First-principles data

According to r2SCAN+rVV10, MgSb (space group Pbca) has a bulk modulus of 46 GPa. At the DFT-r2SCAN level, Be2Ru2Sc (space group P4/mbm) shows a 3d orbital population per Sc atom (occupied states) of 1.8, an occupied Sc 3d band center relative to the valence band maximum of -2.35 eV, a 4d orbital population per Ru atom (occupied states) of 7.3 and an occupied Ru 4d band center relative to the valence band maximum of -2.40 eV.